Calculated properties

Sc2Te3 (space group No. 167) was studied in OFR2, where its directionally averaged hole effective mass (harmonic mean) equals 0.171 m_0. Within rMS-RPBEl, Sn2Si3 (space group Imm2) (at 6 GPa) is found to have an electronic DOS in a window of about ±0.2 eV centered on the Fermi energy of 0.068 states/eV per atom. Within DFT-r2SCAN, Ga2Al3P4As (space group No. 44) is found to have a volume per atom of 20.9 Å³/atom. ordered MoS1.5Se0.5 (space group No. 44) was studied in DFT-r2SCAN, where its electronic DOS in a window of about ±0.4 eV centered on the Fermi energy equals 0.515 states/eV per atom.